- SiO2 on Si(110), Si atom (bonded to 4 O at 1.61 to 1.63 Å; 5.5 Å into the amorphous SiO2 from the interface) in a stack: r²SCAN ΔSCF on HSE06 geometries (remark: atoms' shifts narrowly missed their lab check; one small model of the interface; the frozen core made Si's shifts 12% too large in test molecules; includes this model's interface dipole) Si 2p chemical shift from the average binding energy in the bulk-like region of the elemental Si 3.98 eV
- SiO2/4H-SiC stack with (0001) and (000-1) interfaces, Si atom (bonded to 2 O at 1.61 to 1.68 Å and 1 C at 1.88 Å; 1.5 Å from the defect's centre; 1.1 Å into the amorphous SiO2 from the interface at the C face (000-1) of 4H-SiC) at an O vacancy (charge 0; 1.7 Å into the amorphous SiO2 from the interface at the C face (000-1) of 4H-SiC) in a stack: PBEsol ΔSCF on HSE06 geometries (remark: atoms' shifts narrowly missed their lab check; one small model of the interface; the frozen core made Si's shifts 12% too large in test molecules; includes this model's interface dipole) ΔBE(Si 2p) vs. the interior average of defect-free 4H-SiC 1.19 eV, initial-state component of the Si 2p binding-energy shift, referenced to the average peak position inside pristine 4H-SiC 0.98 eV, screening term in ΔE_B(Si 2p), with the mean line inside the defect-free 4H-SiC taken as zero 0.21 eV
- Si0.5Ge0.5(001) channel strained to Si with HfO2/SiO2 as gate dielectric, Si atom (bonded to 2 O at 1.62 to 1.65 Å and 2 Si at 2.38 to 2.40 Å; 0.3 Å into the Si0.5Ge0.5 from the Si0.5Ge0.5/SiO2 interface at the channel's lower face) in a stack: HSE06 ΔSCF (remark: atoms' shifts narrowly missed their lab check; one small model of the interface; the alloy is an ordered stand-in; the frozen core made Si's shifts 12% too large in test molecules) core-level shift (CLS) of Si 2p from its mean binding energy at interior sites of the Si0.5Ge0.5 1.75 eV
- c-Si, F_{i}-Pt_{Si} complex, charge -1, atom: Si with 3 Si at 2.25 to 2.31 Å and 1 Pt at 2.41 Å, bonded to the defect's own Si: HSE06 ΔSCF on r²SCAN geometries (remark: such values missed their lab check; one k-point can split like atoms by about 0.3 eV; the frozen core may make Si's shifts 10 to 20% too large) E_B(Si 2p) − E_B(Si 2p, perfect crystal) -1.06 eV